{"compound": "CuRhO2(01-12) covered by hexagonal C(0001)", "method": "r2SCAN+rVV10", "shortest interatomic distance across the interface [Å]": 2.66, "interface dipole potential [eV]": -0.70}
{"compound": "MgF2(100) covered by CoSi(100)", "method": "r2SCAN+rVV10", "shortest interatomic distance across the interface [Å]": 2.11, "interface dipole potential [eV]": 0.01}
{"compound": "HfSe2(0001) covered by Ti2AlN(0001)", "method": "r2SCAN+rVV10", "shortest interatomic distance across the interface [Å]": 2.48, "interface dipole potential [eV]": -0.06}
{"compound": "monoclinic ZrO2(11-1) covered by TiB(001)", "method": "r2SCAN+rVV10", "shortest interatomic distance across the interface [Å]": 2.04, "interface dipole potential [eV]": -0.24}